DFT results

When a surface Zn atom (bonded to 3 O, and to O of the adsorbate; 1.2 Å below the adsorbate-free surface's top heavy atom) beside the adsorbed product of the step O-H* + AlMe2(OiPr) → O-AlMe(OiPr)* + CH4 on hydroxyl-covered wurtzite-type ZnO(0001) bearing 5.6 bridge-bonded OH groups per square nanometer (coverage 0.92 per nm²) is calculated with r2SCAN+rVV10 (remark: the slab has an unscreened polarization field; the product may have lower forms), the shortest Zn–O bond length is 1.94 Å, the length of the longest zinc–oxygen bond is 2.01 Å and the length of the Zn-O bond to the adsorbed species is 2.06 Å.